Simulation summary

Compound, Symmetry, Functional, Result, measured
BiMgInCl6, #163, r2SCAN+rVV10 shifted to the HSE06 gap, "RI at 589 nm (polarization ⊥ c) 2.05; n (E ∥ c, λ = 589 nm) 2.03", -
C10H4CuN5O2, #2, r2SCAN+rVV10 shifted to the HSE06 gap, 589 nm refractive index along an indicatrix axis inclined at 36° to b 1.65; principal refractive index at 589 nm (axis inclined 37° to c) 2.49; n(589 nm) at 37° from the a axis 3.57, -
CaMo2O4, #63, r2SCAN+U shifted to the HSE06 gap, "refractive index n_a at 589 nm 2.43; refractive index n along [010] at λ = 589 nm 2.38; n (E ∥ c, λ = 589 nm) 2.35", -
CdSeCl, #10, r2SCAN+rVV10 shifted to the HSE06 gap, principal refractive index at 589 nm (axis inclined 7° to c) 2.21; refractive index n along [010] at λ = 589 nm 2.26; index of refraction at 589 nm approximately perpendicular to the bc-plane 2.47, -
KAlTe2, #15, r2SCAN+rVV10 shifted to the HSE06 gap, refractive index at 589 nm normal to the ab plane 2.41; refractive index n_a at 589 nm 2.47; refractive index n along [010] at λ = 589 nm 2.47, -
C7H14INaO6, #20, r2SCAN+rVV10 shifted to the HSE06 gap, "refractive index n_a at 589 nm 1.62; refractive index n along [010] at λ = 589 nm 1.61; n (E ∥ c, λ = 589 nm) 1.63", -
CeHo3S6, #11, r2SCAN shifted to the HSE06 gap, 589 nm refractive index along an indicatrix axis inclined at 45° to b 2.42; n(589 nm) at 41° from the a axis 2.49; principal refractive index at 589 nm (axis inclined 36° to c) 2.51, -
CaSO4·2H2O, C2/c, r2SCAN+rVV10 shifted to the HSE06 gap, index of refraction at 589 nm approximately perpendicular to the bc-plane 1.56; refractive index n along [010] at λ = 589 nm 1.57; principal refractive index at 589 nm (axis inclined 8° to c) 1.57, refractive index 1.521 (at 589 nm)